Q: What does transition-state theory on rev-vdW-DF2//r2SCAN+rVV10 give for (cyclopentadienyl)tris(dimethylamido)hafnium adsorbed on a full inhibitor layer of butyltrihydroxysilane (bound by Si(nBu)(OH)3 + H* → SiC4H11O2* + H2O; 2.8 per nm²), less one molecule per cell, on amorphous SiO2 surface with an OH density of 4.1 nm⁻² (1.45 nm² of surface per supercell) (remark: not checked against measurements; a better pose may have been missed; one patch of a glass that a learned potential made; the slab has a lower form; with estimated vibrations)?
A: The log10[k_des,mol (s⁻¹)] at 150 °C is 11.9.

Q: What does GGA-PBEsol give for migration of the carbon interstitial in cubic scandia (path: the lowest for long-range travel, charge +4) (remark: a rival form or path lies close; not checked against measurements)?
A: The ΔVm (> 0 if the migration barrier rises under compression) is -1.2 Å³, the biaxial strain sensitivity of the activation energy for migration, (001) plane, tension positive, signed minimum over orientations is -84 meV/%, the highest slope of migration energy vs. tensile biaxial strain in the (001) plane among hop orientations is 74 meV/%, the lowest (signed) strain coefficient of the migration energy among orientations, under uniaxial tension along [110] is -45 meV/% and the upper limit over orientations of the slope of hopping barrier versus tensile strain, uniaxial loading along [110] is 78 meV/%.

Q: What does HSE06 on r2SCAN geometries give for InP (space group F-43m) (in compression along [110], other stresses relaxed) (remark: past the first instability in r2SCAN; on a coarse k-mesh that may miss the band edges)?
A: The Eg at the highest stress reached with r2SCAN is 0.00 eV.

Task: estimate the r2SCAN-D4//PBE0-D3(BJ) result for the gas-phase reaction TiEt(NMe2)3 → Ti(NMe2)3 + Et.
Answer: bond dissociation enthalpy (BDE) at 298 K 241.6 kJ/mol

Q: What does r²SCAN give for Gd:ZrO2 in the antipolar Pbca phase, 6.25 cation% Gd, with compensating V_O on 1.56% of O sites (coherent with the (001) plane of the polar phase at -3% biaxial strain, in its own most stable orientation, one SQS supercell (Zr30Gd2O63)) (remark: not checked against measurements)?
A: The energy above the polar Pca2_1 film is -74.1 meV per formula unit.

Q: What does HSE give for oxygen vacancy with incorporated fluorine near the interface of amorphous SiO2 on amorphous InGaZnO4, model 2 (at a depth of 6.6 Å in amorphous InGaZnO4 from interface 1) (remark: one site in one model)?
A: The integrated spin density in charge state +1 is 0.00 μ_B, the closest-neighbor bond length of the F atom, to Ga, charge state +1 is 1.972 Å and the IAO charge on the fluorine atom (q = +1) is -0.47 e.

Q: What does HSE06 on r2SCAN geometries give for a Zn atom (neighbours O at 1.94, 1.98 and 2.02 Å; H at 1.68 Å; nearest metal Zn at 2.97 Å; 1.68 Å from the defect) at interstitial H (charge 0; as H on metal; nearest metals Zn at 1.7 Å, Zn at 1.7 Å, In at 2.8 Å, Zn at 3.0 Å and In at 3.0 Å) in amorphous indium-zinc oxide (1:5 In:Zn) (remark: a learned potential made the glass; the structure isn't a minimum in HSE06; this form is never the stable one in HSE06)?
A: The Ns↑ − Ns↓ in the atom's PAW sphere is -0.001 electrons, the p component of the local spin magnetization in the PAW sphere is 0.013 electrons and the nd↑ − nd↓ in the atom's PAW sphere is 0.027 electrons.

Q: What does r2SCAN+rVV10 give for the reaction Si-N + HBr → Si-Br + H-N of one molecule with one Si-N bond in amorphous Si2N2O (at one 1.72 Å bond picked for a low transition state, with the attacked Si bonded to 1 O and 3 N, and the leaving N to 3 Si at angles of 87° and 122° to the bond) (remark: a learned potential made the glass; the highest of 2 saddles; the attacked bond doesn't fully break)?
A: The zero-point energy correction to the transition-state energy relative to the free gas and the empty glass is 0.01 eV.